First-principles data

1. fifth transition state in the aqueous cleavage of the Si-N bond of Si(NH2)2F-N(SiH3)2 (a cluster model of silicon nitride) by H2PO4⁻, 3 further explicit waters, etchant at 1 mol/L, associative path; at this point: Si-N breaks: B3LYP-D4/C-PCM Si-N distance (bond to the leaving group) 3.046 Å, magnitude of the imaginary frequency 47 cm-1
2. intermediate in the aqueous cleavage of the Si-N bond of Si(NHSiH3)(OH)2-NHSiH3 (a cluster model of silicon nitride) by HF with HCl, 3 further explicit waters, etchant at 1 mol/L, its parts already together, associative path; at this point: adduct: B3LYP-D4/C-PCM Si-N distance (bond to the leaving group) 2.020 Å, Si-F distance (new bond) 1.705 Å, angle between the new bond and the bond to the leaving group 177 degrees